Ba4AgI5 (Immm) / HSE06 / size of the largest magnetic moment inside any silver atomic sphere: 0.15 μB / size of the largest magnetic moment inside any barium atomic sphere: 0.12 μB
orthorhombic CoAl2TeO8 (Cmmm) / HSE06 / size of the largest magnetic moment inside any cobalt atomic sphere: 0.79 μB
tetragonal FePtO4 (I41md) / HSE06 / size of the largest magnetic moment inside any iron atomic sphere: 3.98 μB / size of the largest magnetic moment inside any platinum atomic sphere: 0.34 μB / size of the largest magnetic moment inside any oxygen atomic sphere: 0.24 μB
triclinic Na2AgMnBr6 (P1) / HSE06 / size of the largest magnetic moment inside any manganese atomic sphere: 4.34 μB / size of the largest magnetic moment inside any silver atomic sphere: 0.19 μB
orthorhombic Sc2VO5 (Pna21) / HSE06 / size of the largest magnetic moment inside any vanadium atomic sphere: 0.73 μB
triclinic Mg2MnSbO6 (P1) / HSE06 / size of the largest magnetic moment inside any manganese atomic sphere: 3.34 μB
monoclinic Ba2CuWO6 (C2/m) / HSE06 / size of the largest magnetic moment inside any copper atomic sphere: 0.74 μB
orthorhombic RbGdNiO3 (Cmcm) / HSE06 / size of the largest magnetic moment inside any gadolinium atomic sphere: 6.87 μB / size of the largest magnetic moment inside any nickel atomic sphere: 1.59 μB